{"compound": "CrCoCa2O5", "space_group": "No. 9", "method": "PBE+U", "total magnetic moment per atom [Bohr magnetons per atom]": 0.00}
{"compound": "ordered AlAs0.5Sb0.5", "space_group": "No. 8", "system": "Cm atomic arrangement with 50% mixed pairs", "method": "DFT (r2SCAN)", "remark": "doubtful: it includes the strain energy of another functional's geometry", "E − E(Cm order, 44% unlike pairs) [meV per atom]": 4.451}
{"compound": "AlGaRb6O6", "space_group": "No. 8", "method": "MACE-MPA-0 (machine-learned potential)", "formation energy [eV atom⁻¹]": -1.84}
{"compound": "ZrWO5", "space_group": "Pm", "method": "DFT (r2SCAN)", "mean atomic volume [Å^3/atom]": 13.7}
{"compound": "Hf4SSe6Te", "space_group": "No. 6", "system": "+2.4% (001) biaxial strain", "method": "PBE0", "calculated band gap Eg [eV]": 1.27}
{"compound": "Ga2Fe3Mn3", "space_group": "No. 38", "method": "DFT-PBEsol", "total magnetic moment per atom [Bohr magnetons per atom]": 1.19}
{"compound": "ordered Sn0.25Si0.75", "space_group": "No. 166", "method": "MACE-MPA-0 (machine-learned potential)", "elastic modulus C44 [GPa]": 28.80, "isotropic Poisson ratio (VRH)": 0.312, "empirically estimated Vickers hardness [GPa]": 4.625, "longitudinal sound velocity vl (polycrystalline) [km s⁻¹]": 5.631, "polycrystalline transverse sound velocity [km s⁻¹]": 2.943, "ΘD (elastic) [K]": 340.6}
{"compound": "V2KCs3F12", "space_group": "No. 115", "method": "PBE+U", "formation energy [eV atom⁻¹]": -3.18}
{"compound": "ordered NiGe0.5Si0.5", "space_group": "No. 11", "method": "MS2", "remark": "doubtful: it includes the strain energy of another functional's geometry", "formation energy [eV atom⁻¹]": -0.35}
{"compound": "VTa2NbO8", "space_group": "Cmm2", "system": "+2% biaxial strain in the (001) plane", "method": "LAK", "total magnetic moment per atom [Bohr magnetons per atom]": 0.32}
{"compound": "MoPC", "space_group": "Pmm2", "method": "DFT-PBEsol", "density of states within about 0.2 eV of the Fermi energy [states/eV per atom]": 0.496}
{"compound": "Bi2Sc2As3Cl3", "space_group": "No. 12", "method": "DFT (LDA)", "density of states within about 0.2 eV of the Fermi energy [states/eV per atom]": 0.146}
{"compound": "PbAuYMg", "space_group": "No. 216", "system": "-1% (001) biaxial strain", "method": "SevenNet-0 (machine-learned potential)", "elastic strain energy [meV per atom]": 0.124, "direction-averaged in-plane stress σip (positive for tension) [GPa]": -0.068}
{"compound": "SiGe", "space_group": "P-3m1", "method": "DFT (LDA)", "elastic modulus C44 [GPa]": 43.92}
{"compound": "AgO2", "space_group": "No. 227", "method": "WC", "remark": "doubtful", "density of states within about 0.4 eV of the Fermi energy [states/eV per atom]": 1.096}
{"compound": "6H-MgRbF3", "system": "+2.4% (0001) biaxial strain", "measured": "unstrained MgRbF3 (6L hexagonal perovskite, P63/mmc): a = 5.857, c = 14.259 Å", "method": "DFT-PBEsol", "length of lattice vector a [Å]": 5.969, "c-axis length [Å]": 14.05, "density [g/cm³]": 3.833, "average nearest-neighbor distance ⟨dNN⟩ [Å]": 2.193, "distance from rubidium to the closest atom in its first coordination shell [Å]": 2.875, "longest center-to-vertex distance in the Rb coordination polyhedron [Å]": 3.054}
{"compound": "TiHf2S3Se3", "system": "two-dimensional (2D) nanosheet, lattice parameters set to Hf2ZrS3Se3 values", "method": "DFT (LDA)", "E_vac − E_VBM [eV]": 5.80}
{"compound": "zinc-blende CdTe", "space_group": "F-43m", "system": "+1% biaxial strain in the (111) plane", "method": "DFT-PBE", "elastic strain energy [meV per atom]": 1.224, "direction-averaged in-plane stress σip (positive for tension) [GPa]": 0.642}
{"compound": "Hg2Zn2S3Se", "space_group": "P3m1", "method": "GLLB-SC", "effective mass of electrons [m_0]": 0.09}
{"compound": "V2ScYSi4S4", "space_group": "No. 107", "method": "DFT-PBEsol", "density of states within about 0.4 eV of the Fermi energy [states/eV per atom]": 0.443}
{"compound": "antifluorite Be2C", "system": "-1.5% strain applied along the [111] axis", "method": "GW (G0W0 from PBEsol)", "calculated band gap Eg [eV]": 1.92}
{"compound": "PbGeSSe", "space_group": "No. 31", "method": "DFT-PBEsol", "length of lattice vector a [Å]": 4.024, "lattice constant b [Å]": 11.55, "c-axis length [Å]": 4.110, "density [g/cm³]": 6.795, "average nearest-neighbor distance ⟨dNN⟩ [Å]": 2.687, "distance from lead to the closest atom in its first coordination shell [Å]": 2.832}
{"compound": "SnSi5C6", "space_group": "P3m1", "system": "-4.5% uniaxial strain along [0001]", "method": "GFN1-xTB (tight binding)", "elastic strain energy [meV per atom]": 30.73, "uniaxial stress (+ tensile, − compressive) [GPa]": -19.05}
{"compound": "MoSn2Te6", "space_group": "R-3", "method": "rev-vdW-DF2", "density of states within about 0.2 eV of the Fermi energy [states/eV per atom]": 0.630}
{"compound": "Sn4S2SeTe", "space_group": "Pm", "method": "rev-vdW-DF2", "mean atomic volume [Å^3/atom]": 27.6}
{"compound": "B1 ScN", "system": "+0.5% strain applied along the [001] axis", "method": "PET-MAD-S 1.6 (machine-learned potential)", "elastic strain energy [meV per atom]": 0.278, "uniaxial stress (+ tensile, − compressive) [GPa]": 1.733}
{"compound": "Co2SbAsS2", "space_group": "P21", "system": "+0.8% biaxial strain in the (001) plane", "method": "DFT-PBE", "mean atomic volume [Å^3/atom]": 15.8}
{"compound": "Sn2SiGe3", "space_group": "No. 156", "method": "r2SCAN+rVV10", "mean atomic volume [Å^3/atom]": 26.1}
{"compound": "ordered HgSe0.8Te0.2", "space_group": "No. 119", "system": "+0.5% strain applied along the [100] axis", "method": "optB88-vdW", "mean atomic volume [Å^3/atom]": 32.4}
{"compound": "Co3PdGe2Si2", "space_group": "No. 6", "method": "SevenNet-0 (machine-learned potential)", "compression modulus [GPa]": 159}
{"compound": "Na4ReN2S", "space_group": "P4/mmm", "method": "DFT (r2SCAN)", "length of lattice vector a [Å]": 3.902, "c-axis length [Å]": 8.749, "density [g/cm³]": 4.215, "average nearest-neighbor distance ⟨dNN⟩ [Å]": 2.321}
{"compound": "BiCuAg2", "space_group": "No. 156", "system": "pressurized to 2.5 GPa", "method": "DFT (LDA)", "remark": "doubtful: the k-mesh, or the interpolation on it, may be too coarse", "density of states within about 0.2 eV of the Fermi energy [states/eV per atom]": 0.344, "⟨vF⟩ [10⁵ m/s]": 8.623}